Calculated properties

| Crystal | Space group | Method | Volumetric mass density [g cm⁻³] | Formation energy with respect to competing phases [meV/atom] | Cohesive energy (E_coh) [eV atom⁻¹] |
|---|---|---|---|---|---|
| Ba2BrCl3 | Pn-3m | r²SCAN+rVV10 | 3.79 | 50 | 4.53 |